First-principles data

- non-crystalline SiO2 with 4.1 surface OH groups per square nanometer, reaction C3H9Si* + H2 → C3H10Si + H* at a full inhibitor layer of (dimethylamino)trimethylsilane (bound by SiMe3(NMe2) + H* → SiC3H9* + C2H7N; 2.8 per nm²), lateral cell area 1.45 nm², under 10 Pa of gas: transition-state theory on ωB97M-V//r2SCAN+rVV10 (remark: r2SCAN+rVV10 missed its lab check on layers' densities and losses; one patch of a glass that a learned potential made; the loss may only thin the layer; the slab has a lower form) log10(r_net / s⁻¹) per site at 150 °C, competing reactions neglected -28.4, log10(r_net / s⁻¹) per site at 250 °C, competing reactions neglected -22.4, log10(r_net / s⁻¹) per site at 350 °C, competing reactions neglected -18.4, log10(r_net / s⁻¹) per site at 450 °C, competing reactions neglected -15.4